1. TiTaN₂ (I4₁/amd, #141), vanadium in an interstitial position, chemically ordered alloy: r²SCAN Bader charge of V 0.75 e, magnetic moment of V 0 μB, relaxation volume 20.0 Å³, shortest V-N distance 1.92 Å, shortest V-Ti distance 2.12 Å, shortest V-Ta distance 2.49 Å
2. MoSi₂ (I4/mmm, #139), vacancy-mediated migration of vanadium, substitutional on the Mo site, paired with V_Mo: r²SCAN Bader charge of V (in the lowest state) 0.84 e, magnetic moment of V (in the lowest state) 0 μB, relaxation volume (in the lowest state) -5.4 Å³, shortest V-Si distance (in the lowest state) 2.55 Å, shortest V-Mo distance (in the lowest state) 3.20 Å
3. TiSi₂ (Cmcm, #63), vacancy-mediated migration of vanadium, replacing titanium, paired with a titanium vacancy, with a < c < b: r²SCAN Bader charge of V (at the transition state) 0.90 e, magnetic moment of V (at the transition state) 0 μB, relaxation volume (at the transition state) 0.2 Å³, shortest V-Si distance (at the transition state) 2.52 Å, shortest V-Ti distance (at the transition state) 3.07 Å